Simulation summary

Task: estimate the PBEsol result for ZrSn3C4 in P-43m, no. 215 (+1% [001] uniaxial strain).
Answer: min. optical phonon freq. at Γ (imag. as negative) 125.1 cm-1 and mean high-frequency relative permittivity 11.19

Task: estimate the LDA result for CdSnO2 in P4mm (on the lattice of PbSnO2).
Answer: min. optical phonon freq. at Γ (imag. as negative) 116.6 cm-1

Q: What does PBEsol give for fluorite-type NiSi2 (under uniaxial strain of -3% in the [110] direction, other dimensions fixed)?
A: The min. optical phonon freq. at Γ (imag. as negative) is 315.9 cm-1.

Task: estimate the SevenNet-0+D3(BJ) (machine-learned potential) result for KNbO3 in Pm-3m (-2.25% biaxial strain in the (110) plane, other dimensions held).
Answer: min. optical phonon freq. at Γ (imag. as negative) -147.2 cm-1

Q: What does PET-OMat-S (machine-learned potential) give for AlB2-type YB2 (biaxially strained by +2.4% in the (0001) plane, cell otherwise fixed)?
A: The min. optical phonon freq. at Γ (imag. as negative) is 330.7 cm-1.

Task: estimate the PET-OMAD-S (machine-learned potential) result for RuPt in P4/mmm (+1.6% biaxial strain in the (001) plane, other dimensions held).
Answer: min. optical phonon freq. at Γ (imag. as negative) 152.3 cm-1

Q: What does PET-OMat-S (machine-learned potential) give for hexagonal-diamond Ge (+2.4% [11-20] uniaxial strain)?
A: The min. optical phonon freq. at Γ (imag. as negative) is 48.63 cm-1.

Q: What does r2SCAN+D3(BJ) give for Ge2SiC in P-6m2, no. 187 (1 GPa)?
A: The min. optical phonon freq. at Γ (imag. as negative) is -194.7 cm-1.